MgZnO2 (Pmc2₁) with 12.5% Ce substitution for Mg (2.6×10²¹ cm⁻³), ordered-alloy model without spin-orbit coupling, periodic arrangement of neutral dopant atoms, undoped bulk r2SCAN cell dimensions | LAK on r2SCAN geometries (remark: not checked against measurements) | mean energy of the second-lowest majority-spin Ce f level in the conduction band (above the valence band edge) 4.45 eV | bottom of the second-lowest majority-spin Ce f level in the conduction band (above the valence band edge) 4.09 eV | top of the second-lowest majority-spin Ce f level in the conduction band (above the valence band edge) 4.61 eV | filling of the second-lowest majority-spin Ce f level in the conduction band 23 % | share on Ce of the second-lowest majority-spin Ce f level in the conduction band 62 %